Simulation summary

(CH3)2NNH2* → CH3N(CH2)NH2* + H* step on the (0001) facet of Ru precovered with 2.9 TMM per nm², 1.02 nm² cell, tmm: trimethylenemethane by harmonic transition-state theory on RPBE//rev-vdW-DF2 (remark: the barrier may be too high, as the path starts above the reactants' lowest state; may be too fast, as any rise to the separated fragments isn't counted; the reactant is unbound in this method, so this means little) → 200 °C forward rate constant, log10(k/s⁻¹) -1.8, 300 °C forward rate constant, log10(k/s⁻¹) 0.6, 400 °C forward rate constant, log10(k/s⁻¹) 2.4
reaction Ir(EtCp)(cod)* + O* → Ir(cyclo[C(CH2CH2)CHCHCHCH])(cod)* + OH* on Ir(100), cod: 1,5-cyclooctadiene by harmonic transition-state theory on RPBE//rev-vdW-DF2 (remark: a lower path, on which other bonds change too, may exist) → 200 °C forward rate constant per site at unit coverages, log10(k/s⁻¹) -0.4, 300 °C forward rate constant per site at unit coverages, log10(k/s⁻¹) 1.9, 400 °C forward rate constant per site at unit coverages, log10(k/s⁻¹) 3.4
the reaction Rh(hfac)(CO)2* → Rh(CF3C(O)CC(CF3)O)(CO)2* + H* on Rh(111) precovered with 10.2 Si per nm², 1.57 nm² cell, hfac: hexafluoroacetylacetonate by harmonic transition-state theory on RPBE//rev-vdW-DF2 (remark: the surface itself rearranges; the barrier may be too high, as the path starts above the reactants' lowest state; may be too fast, as any rise to the separated fragments isn't counted) → 200 °C forward rate constant, log10(k/s⁻¹) 6.4, 300 °C forward rate constant, log10(k/s⁻¹) 7.5, 400 °C forward rate constant, log10(k/s⁻¹) 8.3
breakup of surface-bound Mo(C$_6$H$_6$)(CO)$_3$ into adsorbed Mo(C$_6$H$_6$)(CO)$_2$ and CO fragments on the (110) face of molybdenum already carrying 1.7 C$_6$H$_6$ per square nanometer, 1.75 nm² cell by harmonic transition-state theory on optB88-vdW//rev-vdW-DF2 (remark: the same calculation in rev-vdW-DF2 missed its lab check on clean surfaces' barriers; the barrier may be too high, as the path starts above the reactants' lowest state; may be too fast, as any rise to the separated fragments isn't counted) → 200 °C forward rate constant, log10(k/s⁻¹) 5.7, 300 °C forward rate constant, log10(k/s⁻¹) 6.9, 400 °C forward rate constant, log10(k/s⁻¹) 7.8, log10 of the unblocked reaction probability per gas-surface encounter at 300 °C (no blocking by the layer) 0.0